First-principles data

1. AlEt3 adsorbed on dried amorphous SiO2, with strained, exposed Si and 1.4 free OH per nm², adsorbed without dissociation, 0.69/nm²: r2SCAN+rVV10 (remark: one small patch, and a learned potential made the glass; the surface is metastable, as it has a lower form; at best metastable, as a reacted form is lower in r2SCAN+rVV10) distortion energy of the surface on adsorption 0.10 eV, ΔE_def of the adsorbate 0.25 eV, E_int between the deformed adsorbate and surface -1.56 eV, ΔEc,nl on adsorption (nonlocal dispersion term) -0.45 eV
2. Ru(EtCp)2 adsorbed on hydroxylated monoclinic HfO2(-111), with 2.3 terminal OH and 2.3 bridging OH per nm², coverage 0.76 per nm², intact: r2SCAN+rVV10 distortion energy of the surface on adsorption 0.08 eV, ΔE_def of the adsorbate 0.10 eV, E_int between the deformed adsorbate and surface -1.30 eV, ΔEc,nl on adsorption (nonlocal dispersion term) -0.72 eV
3. CF3/Si(100)-(2×1)-H (one H bonded to each dimer atom), adsorbed without dissociation, 0.85/nm²: r2SCAN+rVV10 (remark: at best metastable, as a reacted form is lower in r2SCAN+rVV10; a bond of the surface opens) distortion energy of the surface on adsorption 2.44 eV, ΔE_def of the adsorbate 0.24 eV, E_int between the deformed adsorbate and surface -3.52 eV, ΔEc,nl on adsorption (nonlocal dispersion term) -0.18 eV, ΔE_ZPE on adsorption 0.04 eV, highest harmonic wavenumber of the adsorbate 1145 cm⁻¹